Relaxed structures from a DFT study of Zn on Ga's site at the threading edge (a-type) dislocation in GaN (P63mc)

They can include metastable forms and reference structures, such as a clean host or a free molecule. Learned potentials proposed many of the starting structures, and made any amorphous part.

The defect in the dipole's cell (Ga339N340Zn, charge +1), relaxed in r2SCAN:
680
Lattice="27.1054 0 -0.0001 1.511 27.6512 -0.0001 0 0 10.3674" pbc="T T T"
Ga 17.971 9.802 0.001
Ga 21.073 9.765 0.002
Ga 24.167 9.843 0.002
Ga 27.198 10.041 0
Ga 19.516 12.532 0.006
Ga 22.581 12.55 0.008
Ga 16.494 12.691 0.001
Ga 25.593 12.754 0.002
Ga 21.037 15.233 0.019
Ga 18.052 15.419 0.007
Ga 24.028 15.442 0.011
Ga 15.074 15.661 0.001
Ga 26.984 15.765 0.004
Ga 2.897 15.976 0.001
Ga 19.652 18.092 0.026
Ga 22.439 18.054 0.048
Ga 16.721 18.422 0.005
Ga 25.336 18.475 0.015
Ga 13.701 18.609 -0.001
Ga 1.274 18.687 0.005
Ga 4.378 18.799 0
Ga 7.507 18.819 -0.001
Ga 10.624 18.751 -0.001
Zn 18.8 21.187 0.037
Ga 23.25 21.175 0.031
Ga 26.511 21.345 0.006
Ga 2.657 21.494 0
Ga 21 23.727 0.018
Ga 17.546 23.907 0.005
Ga 24.546 23.932 0.011
Ga 14.148 24.079 -0.001
Ga 27.952 24.109 0.002
Ga 22.721 26.51 0.003
Ga 15.938 26.669 0.001
Ga 26.142 26.673 0.002
Ga 2.445 26.846 -0.001
N 2.093 7.362 1.949
N 9.891 7.416 1.95
N 5.211 7.799 1.947
N 6.78 7.81 1.948
N 17.976 9.815 1.946
N 21.077 9.776 1.946
N 24.171 9.856 1.945
N 14.906 9.958 1.945
N 11.877 10.149 1.942
N 27.211 10.055 1.942
N 3.034 10.38 1.921
N 8.942 10.423 1.921
N 5.987 10.654 1.897
N 19.526 12.557 1.94
N 22.573 12.577 1.941
N 16.504 12.708 1.942
N 25.581 12.774 1.941
N 13.509 12.919 1.943
N 1.433 13.071 1.936
N 10.533 13.14 1.935
N 4.436 13.298 1.927
N 7.526 13.319 1.926
N 21.037 15.288 1.935
N 18.051 15.433 1.938
N 24.021 15.469 1.941
N 15.085 15.686 1.945
N 26.97 15.786 1.944
N 12.089 15.884 1.941
N 2.883 15.995 1.939
N 9.057 16.036 1.937
N 5.968 16.073 1.937
N 19.58 18.115 1.922
N 22.488 18.121 1.939
N 16.695 18.444 1.948
N 25.358 18.5 1.949
N 13.686 18.624 1.942
N 1.281 18.699 1.945
N 4.38 18.805 1.944
N 7.509 18.825 1.943
N 10.623 18.761 1.943
N 23.457 21.175 1.947
N 19.522 1.534 1.963
N 16.191 1.591 1.964
N 22.859 1.577 1.964
N 12.816 1.749 1.963
N 26.251 1.726 1.962
N 2.56 1.91 1.965
N 9.421 1.926 1.965
N 5.994 2.088 1.971
N 17.88 4.28 1.958
N 21.165 4.265 1.958
N 24.474 4.336 1.959
N 14.584 4.373 1.959
N 0.732 4.495 1.961
N 11.241 4.538 1.961
N 4.168 4.708 1.969
N 7.817 4.728 1.97
N 19.523 7.008 1.952
N 22.734 7.029 1.952
N 16.321 7.075 1.952
N 25.957 7.144 1.953
N 13.119 7.216 1.953
N 18.581 21.162 2.017
N 15.494 21.3 1.95
N 26.571 21.343 1.954
N 2.674 21.486 1.952
N 9.113 21.54 1.951
N 12.315 21.45 1.95
N 5.896 21.553 1.951
N 21.034 23.648 1.996
N 17.514 23.894 1.972
N 24.553 23.902 1.973
N 14.138 24.064 1.96
N 27.952 24.082 1.962
N 4.196 24.224 1.959
N 10.809 24.212 1.958
N 7.506 24.27 1.958
N 19.351 26.466 1.971
N 22.717 26.467 1.974
N 15.939 26.642 1.966
N 26.14 26.637 1.966
N 2.442 26.814 1.963
N 12.554 26.816 1.962
N 5.83 26.968 1.964
N 9.18 26.969 1.964
Ga 22.136 19.95 2.506
Ga 19.901 19.952 2.491
Ga 17.849 0.68 2.59
Ga 21.193 0.681 2.591
Ga 14.469 0.832 2.591
Ga 24.586 0.828 2.592
Ga 0.89 1.003 2.592
Ga 11.083 1.006 2.591
Ga 4.309 1.173 2.589
Ga 7.68 1.174 2.588
Ga 16.214 3.441 2.59
Ga 19.519 3.384 2.59
Ga 22.832 3.426 2.59
Ga 12.878 3.591 2.59
Ga 26.188 3.566 2.59
Ga 2.485 3.752 2.594
Ga 9.497 3.771 2.594
Ga 5.996 3.968 2.594
Ga 17.906 6.122 2.591
Ga 21.135 6.106 2.591
Ga 14.682 6.218 2.589
Ga 24.376 6.175 2.59
Ga 0.532 6.331 2.589
Ga 11.447 6.38 2.588
Ga 3.821 6.532 2.589
Ga 8.174 6.555 2.59
Ga 19.517 8.844 2.594
Ga 16.398 8.914 2.593
Ga 22.65 8.863 2.594
Ga 25.76 8.977 2.595
Ga 13.321 9.058 2.593
Ga 1.703 9.185 2.594
Ga 10.29 9.248 2.593
Ga 4.611 9.555 2.586
Ga 7.378 9.572 2.585
Ga 17.975 11.643 2.594
Ga 21.056 11.599 2.596
Ga 24.134 11.682 2.596
Ga 14.942 11.799 2.592
Ga 27.156 11.892 2.592
Ga 11.944 11.999 2.589
Ga 3.009 12.198 2.589
Ga 8.972 12.243 2.588
Ga 5.988 12.409 2.588
Ga 19.506 14.367 2.597
Ga 22.576 14.385 2.598
Ga 16.495 14.537 2.591
Ga 25.589 14.598 2.594
Ga 13.521 14.766 2.589
Ga 1.441 14.898 2.592
Ga 10.528 14.972 2.588
Ga 4.448 15.1 2.591
Ga 7.507 15.122 2.59
Ga 21.029 17.077 2.59
Ga 18.049 17.25 2.588
Ga 24.025 17.278 2.601
Ga 15.127 17.534 2.589
Ga 26.942 17.619 2.595
Ga 12.114 17.721 2.588
Ga 2.863 17.815 2.592
Ga 5.953 17.893 2.59
Ga 9.052 17.859 2.589
Ga 16.985 20.274 2.603
Ga 25.081 20.317 2.6
Ga 13.858 20.458 2.581
Ga 28.224 20.523 2.588
Ga 4.308 20.632 2.588
Ga 10.691 20.591 2.586
Ga 7.504 20.653 2.587
Ga 19.146 22.916 2.607
Ga 22.892 22.953 2.596
Ga 15.765 23.125 2.579
Ga 26.315 23.167 2.587
Ga 2.563 23.317 2.588
Ga 12.434 23.283 2.585
Ga 5.865 23.387 2.587
Ga 9.145 23.375 2.587
Ga 21.03 25.558 2.592
Ga 17.597 25.727 2.591
Ga 24.471 25.741 2.593
Ga 14.205 25.9 2.589
Ga 27.886 25.918 2.591
Ga 4.169 26.066 2.589
Ga 7.507 26.113 2.588
Ga 10.837 26.055 2.588
N 17.911 6.128 4.544
N 21.128 6.114 4.544
N 14.708 6.218 4.542
N 24.35 6.181 4.542
N 0.449 6.323 4.538
N 11.533 6.366 4.538
N 3.562 6.491 4.518
N 8.437 6.512 4.519
N 19.515 8.841 4.538
N 16.401 8.906 4.537
N 22.644 8.861 4.537
N 13.34 9.044 4.535
N 25.743 8.968 4.534
N 1.663 9.167 4.529
N 10.332 9.226 4.529
N 4.539 9.541 4.498
N 7.453 9.558 4.498
N 17.966 11.629 4.533
N 21.056 11.59 4.534
N 24.141 11.67 4.533
N 14.938 11.784 4.534
N 27.159 11.881 4.532
N 11.941 11.98 4.533
N 3.003 12.195 4.521
N 8.978 12.238 4.52
N 5.988 12.374 4.508
N 19.498 14.343 4.527
N 22.587 14.364 4.529
N 16.494 14.528 4.531
N 25.591 14.595 4.533
N 13.517 14.748 4.535
N 1.442 14.892 4.531
N 10.523 14.961 4.53
N 4.451 15.086 4.526
N 7.499 15.107 4.525
N 21.034 17.007 4.51
N 18.088 17.246 4.523
N 23.99 17.284 4.533
N 15.149 17.518 4.536
N 26.915 17.615 4.54
N 12.122 17.711 4.536
N 2.851 17.81 4.536
N 5.946 17.888 4.534
N 9.049 17.851 4.535
N 13.907 20.453 4.544
N 28.17 20.524 4.547
N 4.289 20.637 4.544
N 10.704 20.592 4.543
N 7.501 20.657 4.543
N 5.861 23.402 4.549
N 9.145 23.387 4.549
N 17.846 0.702 4.558
N 21.197 0.703 4.559
N 14.47 0.854 4.555
N 24.585 0.853 4.555
N 0.887 1.03 4.555
N 11.085 1.029 4.556
N 4.313 1.205 4.559
N 7.675 1.205 4.559
N 19.519 3.399 4.551
N 22.83 3.444 4.551
N 16.216 3.456 4.551
N 12.887 3.605 4.551
N 26.178 3.585 4.551
N 2.471 3.766 4.558
N 9.511 3.781 4.558
N 5.995 4.027 4.57
N 20.254 19.856 4.563
N 21.816 19.865 4.561
N 17.138 20.251 4.576
N 24.92 20.31 4.563
N 19.214 22.948 4.588
N 22.856 22.957 4.571
N 15.786 23.134 4.552
N 26.293 23.175 4.556
N 2.552 23.332 4.552
N 12.441 23.295 4.551
N 21.033 25.587 4.569
N 17.605 25.745 4.561
N 24.465 25.756 4.562
N 14.208 25.921 4.555
N 27.881 25.941 4.555
N 4.169 26.091 4.555
N 7.505 26.134 4.553
N 10.834 26.078 4.554
Ga 4.886 7.715 5.081
Ga 7.111 7.732 5.083
Ga 16.186 1.617 5.182
Ga 19.519 1.558 5.182
Ga 22.861 1.607 5.182
Ga 12.817 1.772 5.181
Ga 26.249 1.755 5.182
Ga 2.557 1.936 5.181
Ga 9.426 1.948 5.181
Ga 5.996 2.122 5.178
Ga 17.88 4.293 5.18
Ga 21.162 4.28 5.18
Ga 14.589 4.387 5.178
Ga 24.467 4.353 5.178
Ga 0.713 4.508 5.175
Ga 11.261 4.547 5.175
Ga 4.123 4.736 5.181
Ga 7.867 4.755 5.182
Ga 19.521 7.01 5.181
Ga 22.72 7.031 5.18
Ga 16.331 7.074 5.179
Ga 25.913 7.143 5.178
Ga 13.165 7.211 5.176
Ga 1.948 7.351 5.177
Ga 10.041 7.403 5.176
Ga 17.971 9.802 5.184
Ga 21.073 9.764 5.185
Ga 24.167 9.843 5.185
Ga 14.908 9.944 5.182
Ga 27.197 10.042 5.183
Ga 11.893 10.133 5.181
Ga 3.014 10.376 5.176
Ga 8.968 10.419 5.175
Ga 5.99 10.576 5.163
Ga 19.516 12.532 5.187
Ga 22.58 12.552 5.188
Ga 16.493 12.691 5.183
Ga 25.591 12.757 5.184
Ga 13.499 12.898 5.181
Ga 1.446 13.057 5.181
Ga 10.526 13.127 5.18
Ga 4.453 13.268 5.18
Ga 7.514 13.289 5.179
Ga 21.035 15.241 5.186
Ga 18.05 15.417 5.18
Ga 24.02 15.451 5.183
Ga 15.076 15.665 5.182
Ga 26.981 15.767 5.185
Ga 12.079 15.867 5.182
Ga 2.896 15.976 5.184
Ga 9.047 16.018 5.182
Ga 5.969 16.059 5.182
Ga 19.643 18.103 5.165
Ga 22.413 18.108 5.158
Ga 16.727 18.418 5.184
Ga 25.328 18.482 5.189
Ga 13.701 18.61 5.183
Ga 1.271 18.688 5.186
Ga 4.377 18.799 5.184
Ga 7.507 18.819 5.183
Ga 10.624 18.751 5.183
Ga 18.863 21.119 5.174
Ga 23.189 21.142 5.173
Ga 15.571 21.297 5.173
Ga 26.501 21.345 5.172
Ga 2.655 21.494 5.181
Ga 9.118 21.545 5.181
Ga 12.339 21.452 5.179
Ga 5.892 21.561 5.181
Ga 21.025 23.719 5.194
Ga 17.524 23.905 5.191
Ga 24.542 23.921 5.188
Ga 14.144 24.081 5.181
Ga 27.95 24.108 5.183
Ga 4.199 24.247 5.182
Ga 10.809 24.23 5.181
Ga 7.507 24.287 5.181
Ga 19.342 26.501 5.185
Ga 22.718 26.505 5.184
Ga 15.939 26.666 5.184
Ga 26.14 26.67 5.185
Ga 2.444 26.846 5.183
Ga 12.553 26.841 5.182
Ga 5.836 26.995 5.181
Ga 9.176 26.994 5.18
N 19.521 1.532 7.147
N 16.191 1.589 7.147
N 22.86 1.576 7.147
N 12.817 1.747 7.146
N 26.25 1.724 7.146
N 2.56 1.91 7.148
N 9.421 1.926 7.149
N 17.88 4.278 7.142
N 21.165 4.264 7.142
N 24.474 4.335 7.142
N 14.584 4.373 7.142
N 0.731 4.494 7.144
N 11.241 4.537 7.145
N 19.523 7.007 7.136
N 22.734 7.028 7.136
N 16.321 7.074 7.136
N 25.957 7.143 7.136
N 13.119 7.215 7.137
N 2.093 7.362 7.133
N 9.891 7.416 7.134
N 5.211 7.799 7.131
N 6.78 7.81 7.132
N 17.976 9.812 7.129
N 21.077 9.773 7.129
N 24.171 9.854 7.128
N 14.906 9.958 7.129
N 11.877 10.149 7.126
N 27.21 10.055 7.125
N 3.033 10.38 7.105
N 8.942 10.423 7.104
N 5.987 10.655 7.08
N 19.525 12.549 7.122
N 22.573 12.569 7.123
N 16.506 12.707 7.125
N 25.579 12.774 7.124
N 13.51 12.92 7.126
N 1.431 13.073 7.12
N 10.533 13.141 7.119
N 4.435 13.299 7.111
N 7.525 13.319 7.11
N 21.035 15.266 7.11
N 18.058 15.426 7.116
N 24.012 15.462 7.117
N 15.089 15.687 7.126
N 26.963 15.789 7.127
N 12.091 15.885 7.124
N 2.88 15.996 7.122
N 9.058 16.036 7.121
N 5.967 16.074 7.121
N 19.609 18.097 7.104
N 22.441 18.092 7.096
N 16.711 18.431 7.122
N 25.334 18.5 7.133
N 13.695 18.626 7.127
N 1.271 18.701 7.128
N 4.376 18.805 7.128
N 7.509 18.824 7.127
N 10.626 18.761 7.127
N 18.71 21.146 7.131
N 23.34 21.16 7.129
N 15.502 21.313 7.123
N 26.562 21.354 7.127
N 2.669 21.486 7.135
N 9.114 21.539 7.134
N 12.32 21.451 7.132
N 5.895 21.553 7.135
N 14.14 24.063 7.144
N 27.95 24.082 7.145
N 4.196 24.224 7.143
N 10.809 24.212 7.142
N 7.506 24.269 7.142
N 15.942 26.636 7.148
N 26.137 26.632 7.149
N 2.441 26.813 7.146
N 12.554 26.815 7.146
N 5.83 26.967 7.148
N 9.18 26.968 7.148
N 5.995 2.087 7.155
N 4.168 4.708 7.153
N 7.817 4.728 7.154
N 21.046 23.651 7.169
N 17.52 23.876 7.153
N 24.543 23.885 7.156
N 19.351 26.462 7.156
N 22.718 26.466 7.155
Ga 17.848 0.68 7.776
Ga 21.194 0.681 7.776
Ga 14.47 0.829 7.776
Ga 24.585 0.826 7.775
Ga 0.89 1.002 7.775
Ga 11.084 1.006 7.775
Ga 4.309 1.172 7.772
Ga 7.681 1.174 7.772
Ga 16.214 3.44 7.774
Ga 19.519 3.383 7.774
Ga 22.832 3.425 7.774
Ga 12.879 3.59 7.773
Ga 26.187 3.565 7.774
Ga 2.485 3.752 7.777
Ga 9.498 3.771 7.777
Ga 5.996 3.968 7.778
Ga 17.905 6.121 7.774
Ga 21.134 6.105 7.775
Ga 14.682 6.217 7.773
Ga 24.376 6.175 7.774
Ga 0.532 6.33 7.772
Ga 11.447 6.379 7.772
Ga 3.821 6.532 7.772
Ga 8.174 6.555 7.773
Ga 19.517 8.841 7.778
Ga 16.397 8.913 7.777
Ga 22.651 8.861 7.778
Ga 25.761 8.976 7.778
Ga 13.321 9.058 7.776
Ga 1.703 9.185 7.778
Ga 10.29 9.249 7.776
Ga 4.611 9.555 7.769
Ga 7.378 9.573 7.769
Ga 17.973 11.637 7.779
Ga 21.056 11.593 7.78
Ga 24.135 11.677 7.78
Ga 14.942 11.798 7.776
Ga 27.155 11.892 7.775
Ga 11.944 11.999 7.773
Ga 3.008 12.199 7.773
Ga 8.972 12.244 7.772
Ga 5.988 12.409 7.771
Ga 19.504 14.349 7.783
Ga 22.576 14.369 7.784
Ga 16.494 14.533 7.776
Ga 25.588 14.595 7.777
Ga 13.522 14.766 7.773
Ga 1.438 14.9 7.775
Ga 10.529 14.972 7.772
Ga 4.446 15.101 7.775
Ga 7.507 15.123 7.774
Ga 21.023 17.018 7.799
Ga 18.037 17.219 7.779
Ga 24.03 17.247 7.78
Ga 15.127 17.529 7.779
Ga 26.937 17.619 7.78
Ga 12.117 17.722 7.773
Ga 2.859 17.817 7.776
Ga 5.951 17.894 7.774
Ga 9.053 17.86 7.773
Ga 16.936 20.259 7.782
Ga 25.113 20.325 7.776
Ga 13.856 20.459 7.773
Ga 28.223 20.524 7.772
Ga 4.306 20.632 7.771
Ga 10.693 20.592 7.77
Ga 7.504 20.653 7.771
Ga 19.177 22.959 7.813
Ga 22.877 22.973 7.797
Ga 15.764 23.133 7.778
Ga 26.315 23.176 7.776
Ga 2.563 23.317 7.772
Ga 12.434 23.284 7.771
Ga 5.865 23.387 7.771
Ga 9.145 23.374 7.771
Ga 21.033 25.567 7.782
Ga 17.598 25.722 7.78
Ga 24.469 25.736 7.775
Ga 14.205 25.9 7.774
Ga 27.887 25.918 7.775
Ga 4.169 26.065 7.773
Ga 7.507 26.113 7.772
Ga 10.837 26.054 7.772
Ga 19.651 19.776 7.901
Ga 22.432 19.756 7.879
N 17.846 0.706 9.742
N 21.2 0.708 9.742
N 14.468 0.857 9.739
N 24.586 0.855 9.738
N 0.887 1.03 9.739
N 11.084 1.029 9.739
N 4.313 1.205 9.743
N 7.675 1.205 9.743
N 19.519 3.4 9.735
N 22.831 3.446 9.734
N 16.216 3.457 9.735
N 12.886 3.606 9.734
N 26.179 3.585 9.734
N 2.471 3.766 9.741
N 9.511 3.781 9.742
N 17.911 6.128 9.727
N 21.128 6.114 9.727
N 14.708 6.218 9.726
N 24.35 6.182 9.726
N 0.449 6.323 9.722
N 11.532 6.367 9.722
N 3.562 6.491 9.702
N 8.437 6.512 9.702
N 19.515 8.841 9.722
N 16.401 8.906 9.72
N 22.644 8.861 9.721
N 13.34 9.044 9.718
N 25.743 8.968 9.718
N 1.664 9.167 9.713
N 10.332 9.225 9.713
N 4.539 9.541 9.681
N 7.453 9.558 9.681
N 17.967 11.629 9.717
N 21.056 11.591 9.719
N 24.142 11.67 9.717
N 14.938 11.784 9.717
N 27.16 11.88 9.715
N 11.941 11.979 9.716
N 3.004 12.195 9.704
N 8.978 12.238 9.704
N 5.989 12.374 9.692
N 19.5 14.345 9.712
N 22.589 14.363 9.714
N 16.497 14.529 9.714
N 25.594 14.591 9.714
N 13.516 14.745 9.718
N 1.443 14.892 9.714
N 10.523 14.961 9.713
N 4.451 15.086 9.709
N 7.499 15.107 9.709
N 21.044 17.004 9.704
N 18.097 17.252 9.704
N 24.002 17.274 9.704
N 15.146 17.507 9.721
N 26.919 17.613 9.721
N 12.121 17.71 9.719
N 2.853 17.809 9.719
N 5.947 17.888 9.718
N 9.049 17.851 9.718
N 21.892 19.836 9.703
N 20.332 19.862 9.68
N 17.09 20.212 9.703
N 24.93 20.305 9.724
N 13.899 20.454 9.729
N 28.172 20.523 9.729
N 4.289 20.636 9.727
N 10.701 20.592 9.727
N 7.5 20.657 9.726
N 19.235 23.035 9.74
N 15.792 23.13 9.743
N 26.294 23.173 9.742
N 2.552 23.332 9.735
N 12.441 23.295 9.735
N 5.861 23.402 9.733
N 9.145 23.388 9.732
N 17.598 25.757 9.744
N 24.468 25.761 9.742
N 14.208 25.92 9.739
N 27.882 25.941 9.739
N 4.169 26.092 9.738
N 7.505 26.134 9.737
N 10.833 26.078 9.738
N 5.995 4.027 9.754
N 22.858 22.964 9.761
N 21.045 25.604 9.755
Ga 4.886 7.715 10.265
Ga 7.111 7.732 10.267
Ga 5.99 10.577 10.347
Ga 16.185 1.617 10.365
Ga 19.52 1.56 10.366
Ga 22.862 1.61 10.366
Ga 12.817 1.773 10.365
Ga 26.25 1.756 10.365
Ga 2.558 1.936 10.365
Ga 9.426 1.948 10.364
Ga 5.996 2.122 10.361
Ga 17.879 4.294 10.363
Ga 21.162 4.281 10.364
Ga 14.589 4.387 10.361
Ga 24.468 4.354 10.362
Ga 0.713 4.509 10.359
Ga 11.261 4.548 10.358
Ga 4.124 4.736 10.365
Ga 7.866 4.755 10.365
Ga 19.521 7.01 10.365
Ga 22.721 7.032 10.364
Ga 16.331 7.074 10.363
Ga 25.913 7.143 10.362
Ga 13.164 7.212 10.36
Ga 1.948 7.351 10.361
Ga 10.041 7.403 10.36
Ga 14.908 9.944 10.366
Ga 11.893 10.132 10.365
Ga 3.014 10.376 10.36
Ga 8.968 10.419 10.359
Ga 13.498 12.896 10.365
Ga 1.446 13.057 10.365
Ga 10.526 13.127 10.364
Ga 4.453 13.268 10.363
Ga 7.514 13.289 10.363
Ga 12.08 15.866 10.366
Ga 9.047 16.018 10.366
Ga 5.97 16.059 10.366
Ga 15.581 21.284 10.364
Ga 9.117 21.545 10.365
Ga 12.337 21.452 10.365
Ga 5.892 21.561 10.365
Ga 4.199 24.247 10.366
Ga 10.81 24.23 10.365
Ga 7.507 24.287 10.365
Ga 19.343 26.503 10.366
Ga 12.553 26.84 10.366
Ga 5.836 26.996 10.364
Ga 9.176 26.994 10.364
